pyrite-type NiS2 (space group Pa-3), Se substituting for S, 1 in 16 by GGA-PBEsol -> cell parameter a 5.542 Å, mean dopant-site bond length (CN = 4) 2.350 Å, relative change in mean atomic volume 1.210 %
(11-20)-oriented rhombohedral bismuth surface, 4.6 Å thick film by GGA-PBE -> average nearest-neighbor distance 3.071 Å, separation of the film's two opposite outermost atomic planes 1.923 Å, separation of the closest pair of atoms 3.071 Å
Ge3Si3N8 (space group Imm2) by GGA-PBE -> cell parameter a 5.679 Å, b-axis lattice constant 5.703 Å, lattice constant c 8.051 Å
(100)-oriented orthorhombic Ag2CuSn surface (space group Pmmn, orthorhombic), 4.7 Å thick film by RPBE -> workfunction 4.10 eV
Mn3AgN (space group C222) by r²SCAN -> density of states N(E) averaged over approximately E_F ± 0.4 eV 0.504 states/eV per atom, maximum site-projected spin moment 3.053 Bohr magnetons [observed: Mn3AgN (Pm-3m): ordered moment 3.1 μB (for Mn)]
monoclinic HfO2 (space group P21/c), (001) surface, 5.2 Å film by SevenNet-l3i5 (machine-learned potential) (remark: doubtful: the cells may differ in a second way, such as a distortion that only some of them made, so their differences needn't come from the stated change) -> surface energy σ 1.10 J m⁻²
HgSiCSe, neutral vacancy on the Si sublattice in a sheet, +1.5% in-plane biaxial strain, 36-atom supercell by GGA-PBE -> vertical distance between the top and bottom atoms 3.922 Å, mean outward NN displacement Δr around the defect 0.875 Å, max. displacement of host atoms 0.875 Å
Zr (zirconium), film, in (10-11) orientation,, ca. 10 Å thick by revPBE -> density of states N(E) averaged over approximately E_F ± 0.2 eV 1.508 states/eV per atom